DFT results

| crystal | space group | system | functional | remark | ΔV_m (> 0 if the migration barrier rises under compression) [Å3] | biaxial strain sensitivity of the activation energy for migration, (001) plane, tension positive [meV/%] | minimum strain derivative of the migration barrier over orientations, uniaxial stress along [100] (tensile strain positive) [meV/%] | (∂E_m/∂ε)_max over orientations, uniaxial stress along [100], tension positive [meV/%] |
|---|---|---|---|---|---|---|---|---|
| 4H-CSi | P6_3mc | Ge diffusing interstitially, path: the lowest for long-range travel within one plane, charge +2 | DFT-HSE06 | a rival form or path lies close; not checked against measurements | 1.6 | -89 | -75 | 31 |